Calculated properties

CuHg2InSe4 (I-42m), (001) surface by r²SCAN+rVV10 -> surface energy per unit area 0.33 J/m²
TaNiTe2 (010) (No. 53), without spin polarization by r²SCAN+rVV10 -> vacuum work function 4.40 eV
ordered BiGa2Se0.125S3.875 (No. 1) by r²SCANh -> computed band gap with SOC 2.49 eV, mass per unit volume 4.59 g/cm3, decomposition energy ΔEd (compound minus competing phases) 0 meV atom⁻¹
BiSbTe3 (No. 10) by r²SCAN+rVV10 -> ΔEf -0.20 eV atom⁻¹
Ag2SiS3 (No. 14) by r²SCAN+rVV10 -> computed direct band gap 2.01 eV
K2EuWO4(PO4) (No. 73) by r²SCAN (remark: the magnetic order is undecided) -> highest magnetic moment on any atom 5.96 μ_B, magnetization 0.33 T, lowest energy among non-FM spin configurations, referenced to FM 0.0 meV per magnetic atom
monoclinic copper germanium sulfide (No. 9) by r²SCAN+rVV10 -> mass per unit volume 4.54 g/cm3, decomposition energy ΔEd (compound minus competing phases) 8 meV atom⁻¹, cohesion energy 4.01 eV atom⁻¹ [observed: density = 4.36 g/cm³]
Ti2WSi2 (No. 127) by r²SCAN -> net spin moment 0.00 μ_B/atom
La6TeO12 (No. 148) by r²SCAN -> bulk modulus 129 GPa
willemite (zinc silicate), (01-12) surface by r²SCAN -> surface energy per unit area 1.34 J/m²
Ta2CTe2 (P3m1) by vdW-DF-cx -> cell volume per atom 19.3 Å^3/atom
ZnSb4Te7 (No. 164) by the study of doping limits (r²SCAN+rVV10, against HSE06's band edges) -> n-type Fermi-level limit below EC 0.49 eV
Hg3BeSe4 (No. 121) by r²SCAN+rVV10 -> mass per unit volume 7.59 g/cm3, decomposition energy ΔEd (compound minus competing phases) 38 meV atom⁻¹, cohesion energy 2.50 eV atom⁻¹
Sr8Cu3In4N5 (010) (No. 71) by r²SCAN -> vacuum work function 2.42 eV
Al2(CN2)3 (R-3c) by r²SCAN+rVV10 -> mass per unit volume 2.51 g/cm3, decomposition energy ΔEd (compound minus competing phases) 58 meV atom⁻¹, cohesion energy 5.97 eV atom⁻¹
γ-lithium beryllium silicate, V_Be^{0}, Be-rich by r²SCAN -> energy of formation 10.09 eV